First-principles data

| Crystal | Symmetry | Theory | Refractive index at long wavelengths | Electronic permittivity | Refractive index at 589 nm | Birefringence at long wavelengths | Birefringence at 589 nm | Abbe number |
|---|---|---|---|---|---|---|---|---|
| CaK2O12P4 | I-4, tetragonal | r²SCAN shifted to the HSE06 gap | 1.56 | 2.43 | 1.57 | 0.009 | 0.009 | 82 |
| C6H10O3 | P-1, triclinic | r²SCAN+rVV10 shifted to the HSE06 gap | 1.70 | 2.87 | 1.74 | 0.355 | 0.426 | 19 |